In2Al2N3As (space group Cmm2, #35), keeping the Ga2Al2N3As lattice / DFT (PBEsol) (remark: without LO-TO splitting) / highest Γ-point phonon frequency 727 cm^-1